Simulation summary

[HSE03] trigonal KAgRuCl6 (P312, No. 149): computed widest gap near the Fermi level = 1.206 eV, computed gap between filled and empty levels = 1.183 eV, largest spin moment on one atom = 1.506 μB
[PBEsol] full-Heusler MnCo2Si, Nb incorporated on the Si sublattice, 1 in 8: density of states within about 0.4 eV of the Fermi level = 0.433 states/eV per atom, spin polarisation near the Fermi level = 43.66 %, net spin moment of the cell = 40.97 μB, largest spin moment on one atom = 3.026 μB
[PET-MAD-S 1.6 (machine-learned potential)] orthorhombic GeSi2C2Sn (Pmm2, No. 25), B incorporated on the C sublattice (next to 4 Si), 1 in 8: substitution energy = 0.3 eV
[r2SCAN] tetragonal Cu2MnSiS4 (I-42m, No. 121), (100) face, 5.3 Å film: computed band gap = 1.8 eV